* tetragonal NiRhTeO$_6$ (P4$_2$nm): r2SCAN+U square root of the c-axis mean-square displacement (MSD) of O at 298 K 0.062 angstrom, 298 K rms displacement ⟨u_⊥c²⟩^(1/2) of oxygen atoms 0.076 angstrom
* PrCuAl3 (I4mm): r2SCAN square root of the c-axis mean-square displacement (MSD) of Pr at 298 K 0.080 angstrom, 298 K rms displacement ⟨u_⊥c²⟩^(1/2) of praseodymium atoms 0.069 angstrom, square root of the c-axis mean-square displacement (MSD) of Cu at 298 K 0.085 angstrom, 298 K rms displacement ⟨u_⊥c²⟩^(1/2) of copper atoms 0.087 angstrom, square root of the c-axis mean-square displacement (MSD) of Al at 298 K 0.085 angstrom, 298 K rms displacement ⟨u_⊥c²⟩^(1/2) of aluminum atoms 0.085 angstrom
* tetragonal MgHgZn$_2$S$_4$ (I-42m): r2SCAN square root of the c-axis mean-square displacement (MSD) of Mg at 298 K 0.105 angstrom, 298 K rms displacement ⟨u_⊥c²⟩^(1/2) of magnesium atoms 0.112 angstrom, square root of the c-axis mean-square displacement (MSD) of Hg at 298 K 0.130 angstrom, 298 K rms displacement ⟨u_⊥c²⟩^(1/2) of mercury atoms 0.144 angstrom, square root of the c-axis mean-square displacement (MSD) of Zn at 298 K 0.111 angstrom, 298 K rms displacement ⟨u_⊥c²⟩^(1/2) of zinc atoms 0.112 angstrom
* orthorhombic Sm$_3$GaO$_6$ (Cmc2$_1$): r2SCAN root mean square displacement (RMSD) of Sm along the crystallographic a axis at 298 K 0.066 angstrom, √⟨u_b²⟩ of Sm at 298 K 0.067 angstrom, square root of the c-axis mean-square displacement (MSD) of Sm at 298 K 0.065 angstrom, root mean square displacement (RMSD) of Ga along the crystallographic a axis at 298 K 0.075 angstrom, √⟨u_b²⟩ of Ga at 298 K 0.068 angstrom, square root of the c-axis mean-square displacement (MSD) of Ga at 298 K 0.060 angstrom
* trigonal MgCd$_7$O$_8$ (P3m1): r2SCAN square root of the c-axis mean-square displacement (MSD) of Mg at 298 K 0.103 angstrom, 298 K rms displacement ⟨u_⊥c²⟩^(1/2) of magnesium atoms 0.095 angstrom, square root of the c-axis mean-square displacement (MSD) of Cd at 298 K 0.125 angstrom, 298 K rms displacement ⟨u_⊥c²⟩^(1/2) of cadmium atoms 0.110 angstrom, square root of the c-axis mean-square displacement (MSD) of O at 298 K 0.122 angstrom, 298 K rms displacement ⟨u_⊥c²⟩^(1/2) of oxygen atoms 0.107 angstrom
* monoclinic LaCo$_3$O$_6$ (C2/m): r2SCAN+U root mean square displacement (RMSD) of La along the crystallographic a axis at 298 K 0.083 angstrom, √⟨u_b²⟩ of La at 298 K 0.084 angstrom, square root of the c-axis mean-square displacement (MSD) of La at 298 K 0.062 angstrom, root mean square displacement (RMSD) of Co along the crystallographic a axis at 298 K 0.049 angstrom, √⟨u_b²⟩ of Co at 298 K 0.049 angstrom, square root of the c-axis mean-square displacement (MSD) of Co at 298 K 0.061 angstrom
* BiNiSbO6 (P42nm): r2SCAN+U square root of the c-axis mean-square displacement (MSD) of Bi at 298 K 0.050 angstrom, 298 K rms displacement ⟨u_⊥c²⟩^(1/2) of bismuth atoms 0.060 angstrom, square root of the c-axis mean-square displacement (MSD) of Ni at 298 K 0.057 angstrom, 298 K rms displacement ⟨u_⊥c²⟩^(1/2) of nickel atoms 0.069 angstrom, square root of the c-axis mean-square displacement (MSD) of Sb at 298 K 0.050 angstrom, 298 K rms displacement ⟨u_⊥c²⟩^(1/2) of antimony atoms 0.058 angstrom
* tetragonal YB$_4$ (P4/mbm): r2SCAN square root of the c-axis mean-square displacement (MSD) of Y at 298 K 0.066 angstrom, 298 K rms displacement ⟨u_⊥c²⟩^(1/2) of yttrium atoms 0.060 angstrom, square root of the c-axis mean-square displacement (MSD) of B at 298 K 0.065 angstrom, 298 K rms displacement ⟨u_⊥c²⟩^(1/2) of boron atoms 0.060 angstrom
* monoclinic CaBiCuS$_3$ (P2$_1$/m): r2SCAN root mean square displacement (RMSD) of Ca along the crystallographic a axis at 298 K 0.111 angstrom, √⟨u_b²⟩ of Ca at 298 K 0.099 angstrom, square root of the c-axis mean-square displacement (MSD) of Ca at 298 K 0.128 angstrom, root mean square displacement (RMSD) of Bi along the crystallographic a axis at 298 K 0.108 angstrom, √⟨u_b²⟩ of Bi at 298 K 0.095 angstrom, square root of the c-axis mean-square displacement (MSD) of Bi at 298 K 0.117 angstrom
* monoclinic YAuO$_3$ (P2$_1$/m): r2SCAN root mean square displacement (RMSD) of Y along the crystallographic a axis at 298 K 0.066 angstrom, √⟨u_b²⟩ of Y at 298 K 0.061 angstrom, square root of the c-axis mean-square displacement (MSD) of Y at 298 K 0.074 angstrom, root mean square displacement (RMSD) of Au along the crystallographic a axis at 298 K 0.070 angstrom, √⟨u_b²⟩ of Au at 298 K 0.057 angstrom, square root of the c-axis mean-square displacement (MSD) of Au at 298 K 0.061 angstrom
* rhodonite (MnSiO3) (P-1): r2SCAN+U root mean square displacement (RMSD) of O along the crystallographic a axis at 298 K 0.093 angstrom, √⟨u_b²⟩ of O at 298 K 0.094 angstrom, square root of the c-axis mean-square displacement (MSD) of O at 298 K 0.094 angstrom
* TiO2-II (Pbcn): r2SCAN root mean square displacement (RMSD) of Ti along the crystallographic a axis at 298 K 0.068 angstrom, √⟨u_b²⟩ of Ti at 298 K 0.067 angstrom, square root of the c-axis mean-square displacement (MSD) of Ti at 298 K 0.066 angstrom, root mean square displacement (RMSD) of O along the crystallographic a axis at 298 K 0.071 angstrom, √⟨u_b²⟩ of O at 298 K 0.073 angstrom, square root of the c-axis mean-square displacement (MSD) of O at 298 K 0.069 angstrom